First-principles data

Q: What does AM05 give for hexagonal MoSiC₂ [P6₃mc] (remark: doubtful: it includes the strain energy of another functional's geometry)?
A: The formation energy is 0.30 eV/atom.

Task: estimate the PET-OMat-S (machine-learned potential) result for Ta2V3Mn [R-3m].
Answer: formation energy -0.24 eV/atom

Task: estimate the SCAN result for CoAl2 [Fm-3m].
Answer: formation energy -0.28 eV/atom

Q: What does PET-MAD-S 1.6 (machine-learned potential) give for MgLaAg2Hg2 [P-3m1]?
A: The formation energy is -0.30 eV/atom.

Q: What does HSE06 give for B4NP2As [R3m]?
A: The formation energy is -0.16 eV/atom.

Q: What does PBEsol give for MgRhSi [P-62m]?
A: The formation energy is -0.59 eV/atom.

Q: What does HSE06 give for rhombohedral SbInO₃ [R3c]?
A: The formation energy is -1.43 eV/atom.

Task: estimate the r2SCAN result for tetragonal CsKPdH₂ [I4mm].
Answer: formation energy -0.29 eV/atom

Task: estimate the r2SCAN result for KLi2Bi [Pmmn].
Answer: formation energy -0.61 eV/atom

Q: What does HSE06 give for cubic Au₂As [Fm3̄m]?
A: The formation energy is 0.20 eV/atom.

Q: What does vdW-DF2 give for Na2IrNi [R3m]?
A: The formation energy is 0.04 eV/atom.

Task: estimate the TM result for triclinic Li₂HgBr₂I₂ [P1] (remark: doubtful: it includes the strain energy of another functional's geometry).
Answer: formation energy -1.10 eV/atom

Task: estimate the PBEsol result for monoclinic NaLiCa₂AsP [Pm].
Answer: formation energy -0.89 eV/atom

Q: What does SevenNet-l3i5 (machine-learned potential) give for tetragonal Lu₃RhNi₂ [P4/mmm]?
A: The formation energy is -0.66 eV/atom.

Task: estimate the TM result for orthorhombic Hg₂Mg₂S₃Se [Pmm2].
Answer: formation energy -0.76 eV/atom

Task: estimate the SevenNet-l3i5 (machine-learned potential) result for tetragonal Rb₂MnPbS₄ [I4̄2m] (remark: not the ground state; doubtful: this method may have relaxed the cell to another structure than the given one).
Answer: formation energy -0.71 eV/atom

Task: estimate the TM result for hexagonal Zr₃Rh₂In₃ [P6̄2m].
Answer: formation energy -0.64 eV/atom

Task: estimate the PBEsol result for AuInTe2 [I-42d].
Answer: formation energy -0.17 eV/atom

Task: estimate the r2SCAN result for monoclinic Sr₂MgTeO₆ [C2/m].
Answer: formation energy -2.61 eV/atom

Q: What does BEEF-vdW give for tetragonal LiCuInAlTe₄ [I4̄]?
A: The formation energy is -0.49 eV/atom.

Task: estimate the LAK result for orthorhombic WMoRu₄Ag₂ [Amm2] (remark: doubtful: it includes the strain energy of another functional's geometry).
Answer: formation energy 0.45 eV/atom

Q: What does MS-PBEl give for orthorhombic NbW [Pmm2] (remark: doubtful: it includes the strain energy of another functional's geometry)?
A: The formation energy is 0.11 eV/atom.

Q: What does optB88-vdW give for W2Mo2Te3S3Se2 [Pm] (remark: doubtful: it includes the strain energy of another functional's geometry)?
A: The formation energy is -0.57 eV/atom.

Q: What does r2SCAN give for trigonal SrOs₂O₆ [P3̄1m] (remark: doubtful)?
A: The formation energy is -1.60 eV/atom.